Calculated properties

formula & symmetry & method & magnetization M [Bohr magnetons per atom] & experimental value \\
\hline
full-Heusler Co$_{2}$TiGe & - & r2SCAN & 0.5 & saturation moment per atom = 0.485 μB (L2_1) \\
Sr$_{3}$V$_{5}$S$_{11}$ & C2/c, no. 15 & r2SCAN & 0.4 & - \\
V5Ru6Ga & Cmmm & r2SCAN & 0.2 & - \\
Ni$_{2}$GeSe$_{3}$ & P$\bar{3}$m1, no. 164 & r2SCAN+rVV10 & 0.0 & - \\
La$_{4}$CuAl$_{3}$O$_{12}$ & Im$\bar{3}$m, no. 229 & r2SCAN & 0.0 & - \\
SrCo3O(PO4)3 & P21/m & r2SCAN+U & 0.0 & - \\
Cr$_{2}$VS$_{4}$ & Pbam, no. 55 & r2SCAN & 0.0 & - \\
GaCrTaO$_{6}$ & P4$_{2}$nm, no. 102 & r2SCAN+U & 0.2 & - \\
K4Cu3Br10 & I4/mmm & r2SCAN+rVV10 & 0.0 & - \\
V$_{9}$GaGe$_{2}$ & Pmmm, no. 47 & r2SCAN & 0.0 & - \\
YCoSn & Pnma, no. 62 & r2SCAN & 0.0 & - \\
NiPt3Al & Cmcm & r2SCAN & 0.2 & - \\
CsBaCrCl$_{6}$ & P312, no. 149 & r2SCAN+U+rVV10 & 0.3 & - \\
K$_{4}$BaPu$_{3}$O$_{12}$ & Im$\bar{3}$m, no. 229 & r2SCAN & 0.3 & - \\
YSc$_{2}$ZnC & P4/mmm, no. 123 & r2SCAN & 0.1 & - \\
HfMn4Ni15 & P4/mmm & r2SCAN & 1.1 & - \\
Y2Hf4Al3N3 & C2/c & r2SCAN & 0.0 & - \\
LiBa$_{3}$Mo$_{2}$O$_{9}$ & P$\bar{3}$m1, no. 164 & r2SCAN+U & 0.1 & - \\
Ag3Co2Br8 & C2/m & r2SCAN+U+rVV10 & 0.4 & - \\
NbV$_{2}$Pd$_{6}$ & C2/m, no. 12 & r2SCAN & 0.0 & - \\
FeRuPtGa & F-43m & r2SCAN & 1.1 & - \\
K$_{2}$MnBr$_{2}$F$_{2}$ & I4/mmm, no. 139 & r2SCAN+U & 0.0 & - \\
Cs$_{2}$CeGdS$_{4}$ & P$\bar{3}$m1, no. 164 & r2SCAN+rVV10 & 0.0 & - \\
Co$_{3}$Ir$_{2}$ & C2/m, no. 12 & r2SCAN & 1.4 & - \\